First-principles data

Task: estimate the DFT-r2SCAN result for CeMoO4 (C2/c).
Answer: elongation of the crystal's equilibrium form 1.19, ECS flatness 1.14, fraction of the Wulff shape covered by the predominant {hkl} family 20 %, area-averaged γ of the equilibrium crystal shape (ECS) 0.872 J m-2, 5 nm particle formation energy -2.770 eV per atom and Wulff shape sphericity Ψ 0.93

Task: estimate the r²SCANh result for LuAg16Ga7Al8S32 (I-4).
Answer: E_form -0.9 eV per atom

Task: estimate the r²SCAN+rVV10 result for ZnAu2SnTe3S (Cc).
Answer: mean atomic volume 29 A^3/atom

Task: estimate the DFT-r2SCAN result for La3Pt2 (R-3).
Answer: E_form -1.1 eV per atom

Q: What does DFT-r2SCAN give for NdPdPt2B (P4mm)?
A: The shear modulus is 58 GPa and the Young's modulus is 157 GPa.

Q: What does DFT-r2SCAN give for the (111) surface of Ca2LaTaO6 (Pc)?
A: The γ_surf is 1.2 J m-2.

Q: What does r²SCAN+rVV10 give for Ag2CdSnTe4 (I-4)?
A: The shear modulus is 13 GPa and the Young's modulus is 35 GPa.

Task: estimate the r²SCAN+rVV10 result for the (010) surface of CdZn2O3 (Cmc21).
Answer: IP 5.8 eV

Q: What does DFT-r2SCAN give for LaNi2Ge3 (I4/mmm)?
A: The mean atomic volume is 18 A^3/atom.

Task: estimate the DFT-HSE06 result for KNdTe2 (R-3m) (remark: 4f levels left out).
Answer: calculated smallest valence-to-conduction band separation at the same k-point 2.70 eV and calculated band gap including spin-orbit coupling 1.58 eV

Q: What does DFT-PBEsol give for the (10-17) surface of BaCu2Ga (R-3m)?
A: The γ_surf is 0.9 J m-2.

Q: What does HSE06, as a correction to r²SCAN+rVV10 give for the (100) surface of Ag2SnSe2S (Cmc21)?
A: The IP (HSE06, most stable facet) is 5.77 eV and the depth of the HSE06 conduction band minimum below the vacuum level is 4.86 eV.

Q: What does DFT-HSE06 give for zircon-type terbium vanadate (remark: 4f levels left out)?
A: The calculated band gap is 4.5 eV.

Q: What does DFT-r2SCAN give for Cu2CdGeTeSe3 (Cm)?
A: The shear modulus is 24 GPa and the Young's modulus is 64 GPa.

Task: estimate the DFT-HSE06 result for Ag4(SO4)Te (P213).
Answer: calculated band gap 1.8 eV

Q: What does DFT-r2SCAN give for the (201) surface of PbB2Se4 (I422)?
A: The γ_surf is 0.2 J m-2.

Q: What does DFT-r2SCAN give for La2MgO2Se2 (Ibam)?
A: The volumetric mass density is 5.26 g/cc, the formation energy with respect to competing phases is 87 meV/atom and the crystal binding energy relative to isolated atoms is 5.72 eV per atom.

Q: What does r²SCAN, against HSE06's band edges give for As on Sn's site in Cd2SnSiP4 (I-4)?
A: The donor CTL below the CB minimum is 0.80 eV, the acceptor ionisation energy (E_A − E_V) is 1.53 eV, the depth of the deepest CTL from the closest band edge is 0.80 eV, the defect luminescence band maximum is 0.96 eV and the classical capture barrier is 1.15 eV.

Q: What does r²SCAN+rVV10 give for MgNbO4 (P-1)?
A: The E_form is -2.7 eV per atom.

Q: What does DFT-r2SCAN give for the C interstitial in Hf3Pd12Zn (P4/mmm)?
A: The C–host binding energy for a single guest atom is -1.90 eV, the excess volume of the cell with one added C atom over the pristine cell is 8.4 Å³ and the net cell magnetic moment change ΔM for one added C atom is 0.00 μ_B.

Task: estimate the DFT-HSE06 result for Ag3PSe4 (Pmn21).
Answer: calculated smallest valence-to-conduction band separation at the same k-point 1.55 eV and calculated band gap including spin-orbit coupling 1.41 eV

Q: What does r²SCAN+rVV10 give for the (100) surface of HfNbO4 (I41md)?
A: The γ_surf is 1.1 J m-2.

Task: estimate the DFT-r2SCAN result for Nb3GaN (Cmcm).
Answer: E_form -0.8 eV per atom

Task: estimate the r²SCAN+U, scaled to measurement result for Sr2Ca2NF5 (Immm).
Answer: r²SCAN+U emission energy E_em of Mn²⁺ 1.65 eV

Task: estimate the DFT-r2SCAN result for a neutral C vacancy in Hf3TaC4 (R-3m) (in the carbon-rich limit).
Answer: E_form 1.1 eV

Task: estimate the DFT-r2SCAN result for the (20-1) surface of ZrNb5C5 (C2/m).
Answer: γ_surf 1.9 J m-2

Q: What does DFT-r2SCAN give for the (001) surface of Li4Ca3Si2N6 (C2/m) (remark: may be polar)?
A: The γ_surf is 1.4 J m-2.

Q: What does r²SCAN+rVV10 give for Cu2ZnSnTe2Se2 (C2)?
A: The shear modulus is 25 GPa and the Young's modulus is 66 GPa.

Task: estimate the the study of adsorption in HSE06+D4 (starting from r²SCAN's structures) result for the (110) surface of Al2GeS (I-42d).
Answer: CO adsorption energy (HSE06+D4) -0.66 eV

Task: estimate the r²SCAN+rVV10 result for Sc5S6 (C2/m).
Answer: net spin moment 0.0 μ_B/atom

Q: What does DFT-r2SCAN give for normal spinel magnesium orthostannate?
A: The bulk modulus B is 158 GPa.

Task: estimate the r²SCAN+rVV10 result for K2ZnBr3Cl (P21/m).
Answer: E_form -1.7 eV per atom